Relaxed structures from a DFT study of Hf on Al's site next to O on N's site in AlN (P63mc)

They can include metastable forms, forms that only their symmetry keeps from distorting, and reference structures, such as a clean host or a free molecule. Many lattices were held, and may come from another functional. Learned potentials proposed many of the starting structures, and made any amorphous part.

A supercell with the defect (35 Al, 1 Hf, 35 N and 1 O atoms), relaxed in r2SCAN:
72
Lattice="-7.7678 -2.6908 -4.9789 7.7678 2.6908 -4.9789 4.6607 -8.0725 4.9789" pbc="T T T"
N 1.546 -1.031 -8.126
N -1.541 -0.867 -8.036
Al -0.026 -1.839 -7.46
N -1.538 -4.466 -5.557
N 4.648 -4.486 -5.61
N -3.084 -1.826 -5.582
N 0.004 -1.794 -5.569
N 3.108 -1.795 -5.558
N 4.67 0.905 -5.552
N 1.551 -4.481 -5.54
Al 4.73 -6.319 -5.061
Al 1.58 -6.282 -4.979
Al -3.109 -3.602 -4.976
Al 0.008 -3.583 -4.959
Al 3.118 -3.602 -4.98
Al 1.554 -0.892 -4.981
Al 4.66 -0.894 -4.973
Al 6.231 1.827 -4.974
Al -1.562 -0.94 -4.931
N 1.548 -6.274 -3.073
N -3.112 -3.589 -3.069
N -0.002 -3.595 -3.062
N 3.098 -3.582 -3.076
N -1.533 -0.923 -3.052
N 1.551 -0.914 -3.09
N 4.663 -0.9 -3.077
N 7.747 -0.922 -3.07
N -4.681 -6.28 -3.042
N -1.543 -6.26 -3.049
N 6.181 -3.618 -3.044
Hf 6.124 -7.121 -2.737
Al -3.11 -7.186 -2.526
Al -0.013 -7.16 -2.486
Al -4.642 -4.51 -2.466
Al -1.554 -4.485 -2.46
Al 1.55 -4.484 -2.474
Al 7.784 -4.441 -2.462
Al -3.069 -1.799 -2.465
Al 0.005 -1.806 -2.483
Al 3.102 -1.784 -2.497
Al 6.205 -1.801 -2.471
Al 9.313 -1.781 -2.453
Al 4.664 0.888 -2.492
Al 2.973 -7.203 -2.336
Al 4.608 -4.362 -2.332
O 4.382 -6.123 -2.115
N -1.456 -9.919 -0.677
N -0.025 -7.155 -0.595
N 6.214 -7.17 -0.557
N -1.564 -4.497 -0.564
N 1.552 -4.484 -0.573
N 7.769 -4.475 -0.574
N 10.873 -4.484 -0.636
N -0.014 -1.812 -0.592
N 3.115 -1.803 -0.605
N 2.977 -7.248 -0.446
N 4.662 -4.346 -0.447
Al 0.051 -8.952 -0.085
Al 4.599 -6.244 -0.117
Al 1.556 -0.937 -0.083
Al -1.593 -6.309 0.013
Al 7.768 -6.272 0.005
Al -0.012 -3.6 0.01
Al 1.5 -6.268 0.057
Al 3.08 -3.558 0.059
Al 6.238 -3.547 0.053
N 0.12 -8.894 1.834
N 4.663 -6.28 1.859
N 7.79 -6.262 1.898
N 1.538 -6.242 1.935
Al 3.112 -7.172 2.446
Al 6.221 -7.177 2.414

A supercell with the defect (35 Al, 1 Hf, 35 N and 1 O atoms), relaxed in HSE06:
72
Lattice="-7.7678 -2.6908 -4.9789 7.7678 2.6908 -4.9789 4.6607 -8.0725 4.9789" pbc="T T T"
N 1.548 -1.024 -8.122
N -1.541 -0.867 -8.036
Al -0.026 -1.838 -7.462
N -1.539 -4.465 -5.557
N 4.647 -4.487 -5.61
N -3.085 -1.825 -5.581
N 0.004 -1.794 -5.569
N 3.108 -1.795 -5.558
N 4.67 0.904 -5.551
N 1.55 -4.481 -5.54
Al 4.732 -6.321 -5.059
Al 1.58 -6.282 -4.98
Al -3.11 -3.601 -4.976
Al 0.007 -3.582 -4.959
Al 3.118 -3.602 -4.981
Al 1.553 -0.894 -4.981
Al 4.66 -0.894 -4.973
Al 6.231 1.828 -4.974
Al -1.563 -0.94 -4.932
N 1.548 -6.273 -3.074
N -3.111 -3.589 -3.068
N -0.002 -3.594 -3.062
N 3.098 -3.582 -3.076
N -1.533 -0.923 -3.053
N 1.551 -0.915 -3.091
N 4.663 -0.9 -3.077
N 7.748 -0.921 -3.071
N -4.682 -6.28 -3.042
N -1.543 -6.261 -3.049
N 6.181 -3.617 -3.044
Hf 6.123 -7.121 -2.725
Al -3.11 -7.187 -2.526
Al -0.013 -7.161 -2.486
Al -4.641 -4.51 -2.466
Al -1.554 -4.485 -2.46
Al 1.55 -4.483 -2.474
Al 7.784 -4.441 -2.463
Al -3.068 -1.8 -2.465
Al 0.005 -1.806 -2.483
Al 3.101 -1.784 -2.497
Al 6.206 -1.801 -2.471
Al 9.313 -1.781 -2.453
Al 4.664 0.888 -2.492
Al 2.972 -7.203 -2.337
Al 4.607 -4.361 -2.333
O 4.385 -6.124 -2.116
N -1.457 -9.919 -0.685
N -0.025 -7.156 -0.594
N 6.214 -7.169 -0.557
N -1.564 -4.498 -0.563
N 1.552 -4.484 -0.574
N 7.768 -4.475 -0.575
N 10.873 -4.484 -0.637
N -0.013 -1.812 -0.591
N 3.114 -1.802 -0.605
N 2.978 -7.248 -0.447
N 4.661 -4.347 -0.447
Al 0.047 -8.953 -0.085
Al 4.597 -6.243 -0.114
Al 1.555 -0.933 -0.084
Al -1.594 -6.311 0.013
Al 7.77 -6.271 0.005
Al -0.012 -3.6 0.009
Al 1.5 -6.268 0.056
Al 3.079 -3.557 0.059
Al 6.238 -3.547 0.053
N 0.114 -8.9 1.838
N 4.662 -6.28 1.859
N 7.791 -6.261 1.896
N 1.538 -6.242 1.935
Al 3.113 -7.172 2.446
Al 6.222 -7.177 2.409

A supercell with the defect (35 Al, 1 Hf, 35 N and 1 O atoms), relaxed in PBEsol:
72
Lattice="-7.7678 -2.6908 -4.9789 7.7678 2.6908 -4.9789 4.6607 -8.0725 4.9789" pbc="T T T"
N 1.547 -1.03 -8.123
N -1.542 -0.871 -8.038
Al -0.028 -1.839 -7.461
N -1.539 -4.465 -5.557
N 4.646 -4.485 -5.612
N -3.087 -1.826 -5.581
N 0.005 -1.793 -5.568
N 3.108 -1.795 -5.556
N 1.549 -4.481 -5.539
N 4.671 0.905 -5.549
Al 1.579 -6.282 -4.981
Al 4.719 -6.313 -5.046
Al -3.111 -3.603 -4.976
Al 0.007 -3.582 -4.959
Al 3.118 -3.601 -4.982
Al 1.554 -0.891 -4.982
Al 4.66 -0.894 -4.972
Al 6.232 1.828 -4.974
Al -1.563 -0.942 -4.931
N 1.55 -6.274 -3.076
N -3.111 -3.59 -3.068
N -0.002 -3.595 -3.061
N 3.098 -3.582 -3.078
N -1.533 -0.923 -3.051
N 1.55 -0.91 -3.089
N 4.663 -0.902 -3.077
N 7.747 -0.922 -3.071
N -4.682 -6.28 -3.041
N -1.543 -6.261 -3.048
N 6.183 -3.616 -3.047
Hf 6.133 -7.126 -2.728
Al -3.109 -7.187 -2.53
Al -0.012 -7.16 -2.487
Al -4.64 -4.509 -2.464
Al -1.554 -4.485 -2.459
Al 1.551 -4.484 -2.476
Al 7.784 -4.44 -2.462
Al -3.069 -1.801 -2.463
Al 0.006 -1.806 -2.483
Al 3.101 -1.784 -2.498
Al 6.206 -1.801 -2.472
Al 9.312 -1.78 -2.452
Al 4.662 0.886 -2.492
Al 2.977 -7.207 -2.344
Al 4.612 -4.362 -2.339
O 4.395 -6.13 -2.109
N -1.466 -9.913 -0.666
N -0.024 -7.153 -0.595
N 6.217 -7.17 -0.57
N -1.564 -4.499 -0.563
N 1.553 -4.484 -0.576
N 7.768 -4.475 -0.573
N 10.872 -4.484 -0.639
N -0.015 -1.814 -0.591
N 3.112 -1.801 -0.605
N 2.979 -7.248 -0.447
N 4.661 -4.346 -0.447
Al 0.048 -8.951 -0.083
Al 4.598 -6.243 -0.113
Al 1.552 -0.934 -0.081
Al -1.594 -6.311 0.012
Al 7.769 -6.272 0.003
Al -0.012 -3.601 0.009
Al 1.5 -6.266 0.055
Al 3.077 -3.556 0.058
Al 6.24 -3.546 0.052
N 0.119 -8.895 1.836
N 4.664 -6.281 1.855
N 7.787 -6.263 1.899
N 1.539 -6.24 1.935
Al 3.112 -7.172 2.442
Al 6.219 -7.175 2.42

A supercell with the defect (35 Al, 1 Hf, 35 N and 1 O atoms), relaxed in RPBE:
72
Lattice="-7.7678 -2.6908 -4.9789 7.7678 2.6908 -4.9789 4.6607 -8.0725 4.9789" pbc="T T T"
N 1.548 -1.038 -8.126
N -1.541 -0.871 -8.038
Al -0.027 -1.841 -7.461
N -1.538 -4.465 -5.557
N 4.645 -4.488 -5.608
N -3.084 -1.827 -5.582
N 0.005 -1.793 -5.569
N 3.108 -1.794 -5.556
N 1.549 -4.48 -5.538
N 4.671 0.905 -5.548
Al 1.579 -6.282 -4.981
Al 4.725 -6.317 -5.042
Al -3.11 -3.603 -4.976
Al 0.007 -3.581 -4.958
Al 3.117 -3.601 -4.982
Al 1.554 -0.89 -4.982
Al 4.661 -0.894 -4.973
Al 6.233 1.829 -4.974
Al -1.561 -0.943 -4.93
N 1.547 -6.273 -3.077
N -3.111 -3.589 -3.068
N -0.003 -3.595 -3.061
N 3.096 -3.579 -3.079
N 1.55 -0.911 -3.089
N 4.664 -0.902 -3.077
N 7.747 -0.924 -3.071
N -4.681 -6.282 -3.04
N -1.544 -6.261 -3.047
N 6.183 -3.617 -3.046
N -1.53 -0.923 -3.049
Hf 6.131 -7.124 -2.736
Al -3.11 -7.188 -2.526
Al -0.013 -7.16 -2.487
Al -4.64 -4.51 -2.464
Al -1.555 -4.485 -2.459
Al 1.551 -4.484 -2.476
Al 7.785 -4.44 -2.462
Al -3.067 -1.8 -2.463
Al 0.007 -1.807 -2.483
Al 3.101 -1.783 -2.499
Al 6.205 -1.802 -2.472
Al 9.312 -1.779 -2.451
Al 4.663 0.886 -2.493
Al 2.969 -7.21 -2.343
Al 4.609 -4.356 -2.339
O 4.38 -6.122 -2.127
N -1.46 -9.916 -0.672
N -0.024 -7.152 -0.595
N 6.214 -7.168 -0.561
N -1.564 -4.5 -0.562
N 1.553 -4.484 -0.575
N 7.768 -4.475 -0.573
N 10.874 -4.482 -0.635
N -0.016 -1.815 -0.591
N 3.114 -1.802 -0.606
N 2.979 -7.249 -0.445
N 4.662 -4.347 -0.446
Al 0.051 -8.95 -0.086
Al 4.597 -6.243 -0.11
Al 1.553 -0.936 -0.084
Al -1.594 -6.313 0.013
Al 7.769 -6.272 0.004
Al -0.012 -3.602 0.009
Al 1.5 -6.266 0.057
Al 3.077 -3.557 0.059
Al 6.24 -3.547 0.053
N 0.128 -8.892 1.834
N 4.664 -6.281 1.857
N 7.789 -6.262 1.899
N 1.541 -6.239 1.937
Al 3.113 -7.172 2.445
Al 6.22 -7.176 2.416
